## monoclinic ZrO2 (P21/c), Cl on O's site next to F on O's site, in its lowest form at each charge
HSE06 hybrid DFT results
remark: not checked against measurements
relaxation volume (charge +1, Fermi level at the valence band top): 5.9 Å³
relaxation volume (charge +1, Fermi level at the conduction band bottom): 5.3 Å³

## clean Cu2O(111) surface, ordered monolayer of the alcohol C12H26O (R-OH → RO* + H*, R = dodecyl, H* on a surface anion), 4.84 molecules per nm², 3 per cell
rev-vdW-DF2 results
remark: this kind of calculation missed its lab check; such tilts were far too large; a non-stoichiometric surface may be more stable; not every molecule is bonded to the surface; protons moved, so the layer isn't quite the equation's product; includes a rearrangement of the surface
mean tilt of the tails from the surface normal: 32 degrees

## gaseous GeH2(NMe2)2, name: bis(dimethylamino)germane
binary-encounter-Bethe (BEB) theory on Hartree-Fock orbitals with an ωB97M-V threshold results
remark: not checked against measurements
electron-impact ionization rate coefficient (Maxwellian electrons, kT = 2 eV): 6e-16 m³/s
electron-impact ionization rate coefficient (Maxwellian electrons, kT = 3 eV): 4.1e-15 m³/s
electron-impact ionization rate coefficient (Maxwellian electrons, kT = 5 eV): 2.5e-14 m³/s
electron-impact ionization rate coefficient (Maxwellian electrons, kT = 10 eV): 1.3e-13 m³/s

## conversion of the adsorbed aluminum complex Al(acac)(CH3) to Al(CH3)* and acac* on IrAl(110) terminated by a plane of aluminum and iridium atoms, acac: acetylacetonate
rev-vdW-DF2 results
remark: the saddle has no imaginary mode on a rigid slab; the surface itself rearranges; DFT didn't follow the whole path
Al-O distance in the transition state (breaking bond): 2.77 Å
net Bader charge on the adsorbate in the transition state: -0.64 e
zero-point correction to the forward barrier: -0.04 eV

## the gas-phase protolysis Ir(acac)(CO)2 + H2O2 → Ir(OOH)(CO)2 + Hacac, Hacac: acetylacetone (enol), acac: acetylacetonate
r2SCAN-D4//ωB97X-D3(BJ) results
remark: the same calculation in ωB97M-V missed its lab check on activation energies; the saddle lies below the separated products; part of the path wasn't followed, so the barrier may be higher
activation enthalpy at 298 K (from separated reactants, singlet path): 26.5 kJ/mol

## gas-phase dissociation PH(NHMe)2⁺ → PH(NHMe)⁺ + NHMe
ωB97M-V//ωB97X-D3(BJ) results
remark: not checked against measurements
dissociation energy at 0 K: 2.37 eV

## Ru (P63/mmc), in compression along [10-10], other stresses relaxed
RPBE results
remark: not checked against measurements; in r2SCAN an instability sets in before the peak
ideal compressive strength (first peak of the true stress): 60.4 GPa
engineering compressive strain at the peak stress: 12 %

## zinc blende ZnO with uncompensated vacancies on 2.08% of the O sites, stress-free, Zn48O47 cell
r2SCAN+rVV10 results
remark: not checked against measurements
energy relative to the wurtzite phase: 15.6 meV per formula unit

## three-step thermal ALD of Mo on the Mo(110) surface with sequential MoOF4, HI and H2 exposures, doses: 10 Pa for 2 s then 100 Pa for 10 s then 100 Pa for 10 s, with 5 s purges
a mean-field microkinetic model on rev-vdW-DF2 (worse than guessing on published processes) results
remark: this model missed its lab check; saturation is unsure, as dense layers rebuild the surface; rests on which adsorbates are assumed to crowd each other; the precursor may go on decomposing, so the real window may end far lower; the film may be impure; by-products leave only because the model's crowding weakens their binding
lowest temperature of the ALD window (scanned from 50 to 400 °C): 250 °C

## two-atom system of uncharged Zn and In in free space, lowest electronic state found, relative to the separate atoms
scalar-relativistic Hartree-Fock results
remark: not checked against measurements
interaction energy (0.3 Å apart): 9118.9 eV
interaction energy (0.35 Å apart): 6111.2 eV
interaction energy (0.4 Å apart): 4276.6 eV
interaction energy (0.45 Å apart): 3077.9 eV
interaction energy (0.5 Å apart): 2191.5 eV
interaction energy (0.6 Å apart): 1170.3 eV

## amorphous InGaZnO4 of low density (4.75 g/cm³), O atom (bonded to 2 In and 2 Zn; 3.57 Å from the defect) at interstitial H (charge -1; as H on metal; nearest metals In at 1.8 Å, Ga at 2.8 Å, In at 3.1 Å, In at 3.1 Å and Zn at 3.2 Å)
HSE06 on r2SCAN geometries results
remark: such values missed their lab check; a learned potential made the glass; usually not the lowest form at this charge; the sign means little, as η is near 1
quadrupole coupling C_Q of ¹⁷O: 1.54 MHz

## MoP (#187), freestanding 0.84-nm-thick (10-10)-oriented thin film, 6 atomic layers, unlike faces with the top one P-terminated
PBEsol + non-self-consistent spin-orbit coupling on rescaled r2SCAN geometries results
density of states at the Fermi level: 0.822 states/(eV atom)

## O vacancy with extra NH, near the a-HfO2/a-InGaZn4O7 interface, 0.2 Å into the amorphous HfO2 from interface 1
r2SCAN meta-GGA results
remark: one site in one model; the defect moves or rebonds away from this site; a lower structure may be missing; not checked against measurements
binding energy (positive if bound) relative to a free NH radical (Fermi level at the CBM of amorphous InGaZn4O7): 1.79 eV

## the aqueous cleavage of the Si-H bond of SiH(SiH3)2-H (a cluster model of silicon) by HF2⁻, 1 further explicit water, etchant at 1 mol/L, associative path
PBE0-D3(BJ)/SMD//B3LYP-D4 results
remark: this method missed its lab check; B3LYP-D4 and ωB97M-V disagree, so the saddle may be misplaced; with so few waters the separated reactants lie too high, so the etchant seems too reactive
Gibbs energy barrier at 25 °C (largest rise from the reactants or any minimum reached first): 89.8 kJ/mol
log10 of the Eyring rate per bond in s⁻¹ (25 °C, 1 mol/L of etchant): -2.9

## the reaction H2* → 2 H* on Si-terminated C49-TiSi2(021) (axes a < c < b)
harmonic transition-state theory on rev-vdW-DF2 results
remark: this method missed its lab check on barriers; DFT didn't follow the whole path
log10 of the forward rate constant in s⁻¹ (200 °C): 8.2
log10 of the forward rate constant in s⁻¹ (300 °C): 8.5
log10 of the forward rate constant in s⁻¹ (400 °C): 8.7
log10 of the backward rate constant in s⁻¹ (300 °C, per site at unit coverages): 5.5
log10 of the reaction probability per collision from the gas (300 °C): -2.5

## hydrogenated amorphous silicon carbonitride (a-SiCN:H, 39 at.% H, Si36N22C28H54 cell), reaction Si-H + H2S → Si-SH + H2 of one molecule with one Si-H bond, at one 1.5 Å bond picked for a low transition state, with the attacked Si bonded to 2 H, 1 N and 1 C, and the leaving H to 1 Si, at the transition state
r2SCAN+rVV10 results
remark: the glass is a bond-switching model
Bader charge of the attacked Si: 2.76 e
Bader charge of the leaving H: -0.38 e
Bader charge of the molecule's S: -0.44 e
Bader charge of the transferred H: 0.16 e

## 4H-SiC (P63mc) doped with 3.8×10²⁰ cm⁻³ Al (0.781% of the Si sublattice), periodic array of neutral dopants, site beside 4 C (hexagonal), at the undoped r2SCAN lattice, site symmetry 3m, no spin-orbit coupling
r2SCAN meta-GGA results
remark: not checked against measurements; another form is close in energy, and other methods may prefer it
band velocity relative to the undoped band's (corrected for the array's band folding, at the Fermi surface): 0.96
spectral weight kept by the unfolded band (at the Fermi surface): 70 %
share of the band on Al (at the Fermi surface): 1.9 %
share of the band on the replaced atom before doping (at the Fermi surface): 0.2 %

## Ga2O3 (amorphous), O atom (bonded to 3 Ga at 1.92 to 1.94 Å), defect-free, quenched sample 1
r2SCAN meta-GGA results
remark: such values missed their lab check; a learned potential made the glass
quadrupole coupling C_Q of ¹⁷O: 5.86 MHz
field-gradient asymmetry η: 0.30

## gas-phase reaction ZnCl(OAc) → ZnCl + OAc
a collision-limit estimate on ωB97M-V//PBE0-D3(BJ) results
remark: not checked against measurements
log10 of an upper bound on the high-pressure rate constant in s⁻¹ (200 °C): -29.0
log10 of an upper bound on the high-pressure rate constant in s⁻¹ (300 °C): -20.7
log10 of an upper bound on the high-pressure rate constant in s⁻¹ (400 °C): -14.8

## two-atom system of uncharged Cl and Au in free space, lowest electronic state found, head-on collision, by centre-of-mass energy
scalar-relativistic PBE0 results
remark: not checked against measurements
distance of closest approach (at 1000 eV): 0.609 Å
distance of closest approach (at 3000 eV): 0.4279 Å

## β-N4Si3 (#176), P-on-N substitution (P_N), 6h N site, charge +1, 1 unpaired electron, no free-carrier scattering, 1e20 defects/cm³, averaged over directions
PBEsol (partly with r2SCAN force constants) + T-matrix and Boltzmann transport results
remark: the same calculation in r2SCAN missed its lab check on dopants that give free carriers; the defect's scattering is probably a little low; leaves out scattering by the defect's spin or reorientation; this method makes the pure crystal's conductivity far too high; rough, as an atom is too loosely held to be harmonic
lattice thermal conductivity at 200 K: 81.9 W/(m K)
lattice thermal conductivity at 400 K: 51.7 W/(m K)
lattice thermal conductivity at 600 K: 38.4 W/(m K)

## two-atom system of uncharged Ti and Au in free space, lowest electronic state found, classical scattering by the repulsive part of the potential, by centre-of-mass energy
scalar-relativistic Hartree-Fock results
remark: not checked against measurements
momentum-transfer cross section (at 100 eV): 4.44 Å²
momentum-transfer cross section (at 300 eV): 2.79 Å²
momentum-transfer cross section (at 1000 eV): 1.57 Å²
momentum-transfer cross section (at 3000 eV): 0.844 Å²

## gas-phase reaction WCl4(OiPr)2 → WCl4(OiPr) + OiPr
a collision-limit estimate on PBE0-D3(BJ) results
remark: not checked against measurements
log10 of an upper bound on the high-pressure rate constant in s⁻¹ (200 °C): -9.4
log10 of an upper bound on the high-pressure rate constant in s⁻¹ (300 °C): -4.1
log10 of an upper bound on the high-pressure rate constant in s⁻¹ (400 °C): -0.3

## monoclinic HfO2 (P21/c), interstitial Ru, charge +3, spin 1/2, about Ci symmetry, nucleus: O with 3 Hf at 2.06 to 2.08 Å, 3.7 Å from the atom with the most spin, mean of 2 alike
HSE06 hybrid DFT results
principal ¹⁷O hyperfine value (smallest in size): -0.19 MHz
principal ¹⁷O hyperfine value (middle in size): -0.24 MHz
principal ¹⁷O hyperfine value (largest in size): -2.44 MHz
core-polarization part of the isotropic ¹⁷O hyperfine coupling: 0.43 MHz